Calculated properties

According to scalar-relativistic r2SCAN, an isolated Cu⁰–Nb⁰ atom pair (lowest electronic state found) has an energy of the next electron configuration found above the lowest (1.2 Å apart) of 0.89 eV, an energy of the next electron configuration found above the lowest (1.3 Å apart) of 0.87 eV, an energy of the next electron configuration found above the lowest (1.4 Å apart) of 0.74 eV, an energy of the next electron configuration found above the lowest (1.5 Å apart) of 0.58 eV, an energy of the next electron configuration found above the lowest (1.6 Å apart) of 0.37 eV and an energy of the next electron configuration found above the lowest (1.8 Å apart) of 0.01 eV.